DFT results

- α-Al2O3, Pt at an interstitial site, total magnetization (μB): 1 for q = -1, 0 for q = -2, metastable minimum for q = -1: DD-r²SCAN (remark: one charge is never the lowest (negative U); one vibration describes it poorly; such values missed their lab check) S (q = -1, from the q = -2 geometry) 47, effective vibrational energy ħΩ of the charge -1 state along the -1/-2 configuration coordinate 35 meV, S (q = -2, from the q = -1 geometry) 54, effective vibrational energy ħΩ of the charge -2 state along the -1/-2 configuration coordinate 44 meV, 0 K emission peak width (FWHM) for capture of a CBM electron by the -1 charge state 0.63 eV, FWHM at 0 K of the luminescence from hole capture by a centre of charge -2 0.53 eV
- ZrHfO4 in Pc, Ge at the Hf position, total magnetic moment 0 μB for q = 0 and 1 μB for q = -1: DD-r²SCAN (remark: one charge is never the lowest (negative U); one vibration describes it poorly; from an extrapolated curve; such values missed their lab check) S (q = -1, from the q = 0 geometry) 63
- bixbyite Y2O3, Ni at the Y position, 6-fold O-coordinated Y site, mean distance 2.28 Å, total magnetic moment 2 μB for q = -1 and 1 μB for q = -2, metastable configuration for q = -2: HISS (remark: a lower electronic state was found; one vibration describes it poorly; such values missed their lab check) S (q = -1, from the q = -2 geometry) 81, effective vibrational energy ħΩ of the charge -1 state along the -1/-2 configuration coordinate 22 meV, S (q = -2, from the q = -1 geometry) 86, effective vibrational energy ħΩ of the charge -2 state along the -1/-2 configuration coordinate 19 meV
- α-quartz GeO2 in P3121, interstitial H, net spin 1 μB at charge 0 and 0 μB at charge -1: DD-r²SCAN (remark: one charge is never the lowest (negative U); one vibration describes it poorly; such values missed their lab check) S (q = 0, from the q = -1 geometry) 150, effective vibrational energy ħΩ of the charge 0 state along the 0/-1 configuration coordinate 18 meV, S (q = -1, from the q = 0 geometry) 69, effective vibrational energy ħΩ of the charge -1 state along the 0/-1 configuration coordinate 26 meV, FWHM at 0 K of the luminescence from hole capture by a centre of charge -1 0.55 eV